| Formula | Space group | Method | Remark | Energy of mixing ΔE$_{mix}$ (reference states: SnSiO$_4$ and HfSiO$_4$, both in space group P21/c) [meV atom⁻¹] |
|---|---|---|---|---|
| HfSnSi2O8 | P-1 | LAK | doubtful: it includes the strain energy of another functional's geometry | 3.044 |